{"formula": "hexagonal Hf", "sg": "P63/mmc, no. 194", "case": "vacancy-assisted sodium migration, replacing hafnium, with a hafnium-site vacancy as its partner", "xc": "DFT (r2SCAN)", "local magnetic moment on Na in the transition state [Bohr magnetons]": 0, "V_rel (saddle point) [Å^3]": -5.7, "shortest Na–Hf separation in the transition-state geometry [Å]": 3.11}